With SCAN, we obtain for orthorhombic Hg$_2$CdTe$_2$S in Cmc2$_1$ a volume of 31.1 Å³/atom.
With r²SCAN, we obtain for tetragonal BaAl$_{11}$ (211) in I4$_1$/amd a surface energy of 0.83 J/m2.
With r²SCAN, we obtain for orthorhombic CuNiSbS$_3$ (102) in P2$_1$2$_1$2$_1$ (no spin) (remark: may be polar) a surface energy of 0.45 J/m2.
With r²SCAN, we obtain for DyIr3B2 in P6/mmm a bulk modulus of 266 GPa.